Computed values

Hf-doped anatase TiO2 (I41/amd) with 1.56% of the Ti sites substituted (4.6×10²⁰ cm⁻³), periodic array of neutral dopants, at the undoped r2SCAN lattice, site symmetry -42m by r²SCAN (remark: not checked against measurements) => mean Hf nearest-neighbour bond length 2.036 Å, shortest bond length around Hf 2.011 Å, length of the longest bond between hafnium and its nearest neighbours 2.087 Å, distance of Hf from the ideal lattice position 0.00 Å, mean undoped-host bond length at the substitution site 1.951 Å